Simulation summary

4H-CSi, gold atom occupying a silicon lattice site (Au_Si), 4H, Si(h) site, neutral charge state, 3 unpaired electrons, defect concentration 1×10²⁰ cm⁻³, directionally averaged by PBEsol (partly with r2SCAN force constants) + T-matrix and Boltzmann transport (remark: the same calculation in r2SCAN missed its lab check; leaves out scattering by the defect's spin or reorientation; from a small supercell, whose images affect the defect strongly) -> reduction of the lattice thermal conductivity at 300 K 69 %, added thermal resistivity at 300 K 5.3 m K/kW